DFT results

According to DFT (r2SCAN), an IrTaSi(110) slab (Pnma) (d<sub>slab</sub> = 6.5 Å) has a γ<sub>surf</sub> of 2.85 J/m².

At the DFT (PBEsol) level, W<sub>3</sub>Cr<sub>3</sub>B<sub>8</sub> (P-1) shows a total magnetic moment per atom of 0.05 Bohr magnetons per atom.